## monoclinic Y6C2N (space group #12), (1 0 -1) surface plane
r²SCAN results
surface energy per unit area: 1.31 J/m²

## Ta2B (space group I4/mcm), (332) surface
r²SCAN results
E_vac − E_F: 4.38 eV

## LaPt3Ga2 (space group P6/mmm)
r²SCAN results
bulk modulus B_0: 160 GPa

## Ga8As7P (space group F-43m)
an optimally tuned hybrid (PBE-based) results
tuned amount of Fock exchange in the short range: 27.1 %
Wannier function spread (tuning orbital): 3.64 Å²

## orthorhombic Ti5MnCo6 (space group #71)
r²SCAN results
crystallographic density D_x: 6.85 g/cm^3
formation energy with respect to competing phases: -1 meV/atom
cohesive energy: 4.99 eV per atom
DOS(E_F): 0.40 per eV per atom

## Ba2SiS4 (space group P21/m), (10-1) surface
r²SCAN results
surface energy per unit area: 0.29 J/m²

## tetragonal ZrWAl6 (space group #123)
r²SCAN results
magnetization M: 0.00 μB per atom

## monoclinic Cs2SeS (space group #14), (1 0 -2) surface plane
the study of adsorption in HSE06+D4 (starting from r2SCAN+rVV10's structures) results
CO adsorption energy (HSE06+D4): -0.24 eV

## trigonal Sr2HgIn3 (space group #156)
r²SCAN results
magnetization M: 0.00 μB per atom

## beta-yttrium trialuminide (space group #166), (10-11) surface plane
r²SCAN results
surface energy per unit area: 1.26 J/m²

## hexagonal Rb6CdO4 (space group #186)
r2SCAN+rVV10 results
magnetization M: 0.00 μB per atom

## Hg24Cd7RuSe32 (space group P1)
HSE06 results
calculated bandgap: 0.00 eV

## hexagonal PrPdIn (space group #189)
r²SCAN results
E_f: -0.86 eV per atom

## tetragonal Sc3TaRu4 (space group #139)
r²SCAN results
bulk modulus B_0: 183 GPa

## monoclinic Y8MnSc18N27 (space group #12)
r2SCANh results
crystallographic density D_x: 4.90 g/cm^3
formation energy with respect to competing phases: 65 meV/atom

## Zr3ZnN (space group Cmcm)
LDA results
bulk modulus B_0: 152 GPa